Calculated properties

Calculations on Ti2Nb3N5 [C2/m] with PBEsol yield a formation energy from the elements of -1.52 eV/atom.